DFT results

57.5SiO2–18.3CaO–9.9MgO–11Na2O–3.3Li2O glass (mol%) by r2SCAN+rVV10 (remark: a learned potential made the glass) → constant-volume specific heat (harmonic approximation, 100 K) 0.325 kJ/(kg K), constant-volume specific heat (harmonic approximation, 150 K) 0.491 kJ/(kg K), constant-volume specific heat (harmonic approximation, 200 K) 0.620 kJ/(kg K), constant-volume specific heat (harmonic approximation, 250 K) 0.722 kJ/(kg K), constant-volume specific heat (harmonic approximation, 300 K) 0.803 kJ/(kg K), constant-volume specific heat (harmonic approximation, 400 K) 0.919 kJ/(kg K)
Hf0.91Sc0.09O1.757N0.132 glass by r2SCAN+rVV10 (remark: a learned potential made the glass) → constant-volume specific heat (harmonic approximation, 100 K) 0.116 kJ/(kg K), constant-volume specific heat (harmonic approximation, 150 K) 0.173 kJ/(kg K), constant-volume specific heat (harmonic approximation, 200 K) 0.219 kJ/(kg K), constant-volume specific heat (harmonic approximation, 250 K) 0.252 kJ/(kg K), constant-volume specific heat (harmonic approximation, 300 K) 0.277 kJ/(kg K), constant-volume specific heat (harmonic approximation, 400 K) 0.309 kJ/(kg K)
Si0.66Zr0.19La0.15O1.497N0.285 glass by r2SCAN+rVV10 (remark: a learned potential made the glass) → constant-volume specific heat (harmonic approximation, 500 K) 0.675 kJ/(kg K), constant-volume specific heat (harmonic approximation, 600 K) 0.712 kJ/(kg K)
B46H29C15N10 glass (2.484 g/cc) by r2SCAN+rVV10 (remark: a learned potential made the glass; the glass is under strong stress) → constant-volume specific heat (harmonic approximation, 500 K) 1.69 kJ/(kg K), constant-volume specific heat (harmonic approximation, 600 K) 1.92 kJ/(kg K)
78.8SnO2–17In2O3–4.2Ga2O3 glass (mol%) by r2SCAN+rVV10 (remark: a learned potential made the glass) → constant-volume specific heat (harmonic approximation, 100 K) 0.159 kJ/(kg K), constant-volume specific heat (harmonic approximation, 150 K) 0.236 kJ/(kg K), constant-volume specific heat (harmonic approximation, 200 K) 0.296 kJ/(kg K), constant-volume specific heat (harmonic approximation, 250 K) 0.341 kJ/(kg K), constant-volume specific heat (harmonic approximation, 300 K) 0.374 kJ/(kg K), constant-volume specific heat (harmonic approximation, 400 K) 0.416 kJ/(kg K)
49.4CaO–23.5Al2O3–27.2SiO2 glass (mol%) by r2SCAN+rVV10 (remark: a learned potential made the glass) → constant-volume specific heat (harmonic approximation, 500 K) 0.925 kJ/(kg K), constant-volume specific heat (harmonic approximation, 600 K) 0.969 kJ/(kg K)
44.5In2O3–23.5Ga2O3–20.2SnO2–11.8HfO2 glass (mol%) by r2SCAN+rVV10 (remark: a learned potential made the glass) → constant-volume specific heat (harmonic approximation, 100 K) 0.166 kJ/(kg K), constant-volume specific heat (harmonic approximation, 150 K) 0.242 kJ/(kg K), constant-volume specific heat (harmonic approximation, 200 K) 0.301 kJ/(kg K), constant-volume specific heat (harmonic approximation, 250 K) 0.345 kJ/(kg K), constant-volume specific heat (harmonic approximation, 300 K) 0.377 kJ/(kg K), constant-volume specific heat (harmonic approximation, 400 K) 0.417 kJ/(kg K)
Sb33Te35Se32 glass by r2SCAN+rVV10 (remark: a learned potential made the glass) → constant-volume specific heat (harmonic approximation, 100 K) 0.184 kJ/(kg K), constant-volume specific heat (harmonic approximation, 150 K) 0.205 kJ/(kg K), constant-volume specific heat (harmonic approximation, 200 K) 0.214 kJ/(kg K), constant-volume specific heat (harmonic approximation, 250 K) 0.218 kJ/(kg K), constant-volume specific heat (harmonic approximation, 300 K) 0.221 kJ/(kg K), constant-volume specific heat (harmonic approximation, 400 K) 0.223 kJ/(kg K)
amorphous Zr50Al28Hf16Nb6 oxide by r2SCAN+rVV10 (remark: a learned potential made the glass) → constant-volume specific heat (harmonic approximation, 100 K) 0.162 kJ/(kg K), constant-volume specific heat (harmonic approximation, 150 K) 0.261 kJ/(kg K), constant-volume specific heat (harmonic approximation, 200 K) 0.341 kJ/(kg K), constant-volume specific heat (harmonic approximation, 250 K) 0.402 kJ/(kg K), constant-volume specific heat (harmonic approximation, 300 K) 0.447 kJ/(kg K), constant-volume specific heat (harmonic approximation, 400 K) 0.506 kJ/(kg K)
amorphous Ge37As30S33 by r2SCAN+rVV10 (remark: a learned potential made the glass) → constant-volume specific heat (harmonic approximation, 500 K) 0.404 kJ/(kg K), constant-volume specific heat (harmonic approximation, 600 K) 0.407 kJ/(kg K)
C glass (3.4 g/cc) by r2SCAN+rVV10 (remark: a learned potential made the glass; the glass is under strong stress) → constant-volume specific heat (harmonic approximation, 100 K) 0.0329 kJ/(kg K), constant-volume specific heat (harmonic approximation, 150 K) 0.113 kJ/(kg K), constant-volume specific heat (harmonic approximation, 200 K) 0.241 kJ/(kg K), constant-volume specific heat (harmonic approximation, 250 K) 0.401 kJ/(kg K), constant-volume specific heat (harmonic approximation, 300 K) 0.572 kJ/(kg K), constant-volume specific heat (harmonic approximation, 400 K) 0.898 kJ/(kg K)
amorphous Sn31Ge28In22Ga19 oxide by r2SCAN+rVV10 (remark: a learned potential made the glass) → constant-volume specific heat (harmonic approximation, 100 K) 0.176 kJ/(kg K), constant-volume specific heat (harmonic approximation, 150 K) 0.261 kJ/(kg K), constant-volume specific heat (harmonic approximation, 200 K) 0.327 kJ/(kg K), constant-volume specific heat (harmonic approximation, 250 K) 0.378 kJ/(kg K), constant-volume specific heat (harmonic approximation, 300 K) 0.416 kJ/(kg K), constant-volume specific heat (harmonic approximation, 400 K) 0.466 kJ/(kg K)
an amorphous solid of 50.0% Se, 50.0% Te by atoms by r2SCAN+rVV10 (remark: a learned potential made the glass) → constant-volume specific heat (harmonic approximation, 100 K) 0.195 kJ/(kg K), constant-volume specific heat (harmonic approximation, 150 K) 0.217 kJ/(kg K), constant-volume specific heat (harmonic approximation, 200 K) 0.227 kJ/(kg K), constant-volume specific heat (harmonic approximation, 250 K) 0.232 kJ/(kg K), constant-volume specific heat (harmonic approximation, 300 K) 0.235 kJ/(kg K), constant-volume specific heat (harmonic approximation, 400 K) 0.238 kJ/(kg K)
25.8In2O3–28.9SnO2–27.7ZnO–17.6WO3 glass (mol%) by r2SCAN+rVV10 (remark: a learned potential made the glass) → constant-volume specific heat (harmonic approximation, 500 K) 0.428 kJ/(kg K), constant-volume specific heat (harmonic approximation, 600 K) 0.442 kJ/(kg K)
Ge32Si29Te39 glass by r2SCAN+rVV10 (remark: a learned potential made the glass) → constant-volume specific heat (harmonic approximation, 100 K) 0.192 kJ/(kg K), constant-volume specific heat (harmonic approximation, 150 K) 0.235 kJ/(kg K), constant-volume specific heat (harmonic approximation, 200 K) 0.259 kJ/(kg K), constant-volume specific heat (harmonic approximation, 250 K) 0.274 kJ/(kg K), constant-volume specific heat (harmonic approximation, 300 K) 0.283 kJ/(kg K), constant-volume specific heat (harmonic approximation, 400 K) 0.293 kJ/(kg K)
non-crystalline Ni59Co26Hf15 by r²SCAN (remark: a learned potential made the glass; some cells are partly ordered) → constant-volume specific heat (harmonic approximation, 100 K) 0.192 kJ/(kg K), constant-volume specific heat (harmonic approximation, 150 K) 0.250 kJ/(kg K), constant-volume specific heat (harmonic approximation, 200 K) 0.278 kJ/(kg K), constant-volume specific heat (harmonic approximation, 250 K) 0.294 kJ/(kg K), constant-volume specific heat (harmonic approximation, 300 K) 0.303 kJ/(kg K), constant-volume specific heat (harmonic approximation, 400 K) 0.312 kJ/(kg K)